[r²SCAN+rVV10] tetragonal InGaP2(100) [zincblende (110)] covered by cubic SrF2(110), coincidence cell 3: work of separation per unit area = 0.424 J/m2, d_min (film–substrate) = 1.87 Å, interface dipole = -1.79 eV
[r²SCAN+rVV10] monoclinic Nb2O5(100) covered by orthorhombic AlGaN2(100) [wurtzite (11-20)]: work of separation per unit area = 2.67 J/m2, d_min (film–substrate) = 1.81 Å, interface dipole = -1.14 eV
[r²SCAN+rVV10] tetragonal PbF4(001) covered by fcc Au(110), coincidence cell 2 (remark: this method failed a lab check: work of separation): work of separation per unit area = 0.995 J/m2
[r²SCAN+rVV10] cubic CsPbCl3(110) covered by cubic K2O(110): work of separation per unit area = 1.06 J/m2, d_min (film–substrate) = 2.07 Å, interface dipole = -1.50 eV
[r²SCAN+rVV10] P63mc ZnO(11-20) on P-4m2 AlInP2(112) [zincblende (110)]: work of separation per unit area = 1.20 J/m2, d_min (film–substrate) = 1.68 Å, interface dipole = 0.0161 eV
[r²SCAN+rVV10] cubic CaS(100) covered by B2 PrMg(100) (remark: this method failed a lab check: work of separation): work of separation per unit area = 1.30 J/m2
[r²SCAN+rVV10] W(110) on Ti-ended Ti2AlC(0001) (211 MAX structure): interface separation energy = 5.85 J/m2, work of adhesion (lesser of the work of separation and twice the metal surface energy) = 5.85 J/m2, Young contact angle θY = 60.3 degrees, equilibrium interfacial distance d0 = 2.34 Å
[r²SCAN+rVV10] trigonal Ge2Sb2Te5(0001) covered by hexagonal CdSe(10-10): work of separation per unit area = 0.316 J/m2, d_min (film–substrate) = 3.20 Å, interface dipole = 0.628 eV
[r²SCAN+rVV10] cubic SrF2(111) covered by β-PbF2(111): work of separation per unit area = 0.913 J/m2, d_min (film–substrate) = 2.50 Å, interface dipole = 0.718 eV
[r²SCAN+rVV10] Ru(0001) in contact with Y2SiO5(001) (X2 oxyorthosilicate structure) (remark: this method failed a lab check: a work of adhesion's change between two substrates): interface separation energy = 1.21 J/m2, work of adhesion (lesser of the work of separation and twice the metal surface energy) = 1.21 J/m2, Young contact angle θY = 129 degrees
[r²SCAN+rVV10] Fd-3m YPt2(110) on Fm-3m Li3Sb(110), fit 3 (remark: this method failed a lab check: work of separation): work of separation per unit area = 1.81 J/m2
[r²SCAN+rVV10] monoclinic HfO2(10-1) covered by body-centered tetragonal In(001), coincidence cell 4 (remark: this method failed a lab check: work of separation): work of separation per unit area = 0.739 J/m2